Simulation summary

C15H19ClO3 [P-1, #2] | r²SCAN+rVV10 shifted to the HSE06 gap | energy at which direct absorption first reaches 1 per micrometre: 4.48 eV | calculated absorption onset relative to the band gap: 0.02 eV | energy at which direct absorption first reaches 10 per micrometre: 4.84 eV | direct optical absorption coefficient α at λ = 589 nm: 0.00 per μm | ideal solar cell efficiency for a 0.5 μm thick absorber with direct absorption only: 0.0 %
C18H20CuN6O10 [P-1] | r²SCAN+rVV10 shifted to the HSE06 gap | energy at which direct absorption first reaches 1 per micrometre: 4.09 eV | calculated absorption onset relative to the band gap: 0.50 eV | energy at which direct absorption first reaches 10 per micrometre: 4.53 eV | direct optical absorption coefficient α at λ = 589 nm: 0.00 per μm | ideal solar cell efficiency for a 0.5 μm thick absorber with direct absorption only: 0.2 %
Mg15 O16 Zn1 [P4/mmm, #123] | r²SCAN shifted to the HSE06 gap | energy at which direct absorption first reaches 1 per micrometre: 6.38 eV | calculated absorption onset relative to the band gap: 0.30 eV | energy at which direct absorption first reaches 10 per micrometre: 6.85 eV | direct optical absorption coefficient α at λ = 589 nm: 0.00 per μm | ideal solar cell efficiency for a 0.5 μm thick absorber with direct absorption only: 0.0 %
As2 O8 Rb3 Sc1 [P-3m1, #164] | r²SCAN shifted to the HSE06 gap | energy at which direct absorption first reaches 1 per micrometre: 6.39 eV | calculated absorption onset relative to the band gap: 0.61 eV | energy at which direct absorption first reaches 10 per micrometre: 6.77 eV | direct optical absorption coefficient α at λ = 589 nm: 0.00 per μm | ideal solar cell efficiency for a 0.5 μm thick absorber with direct absorption only: 0.0 %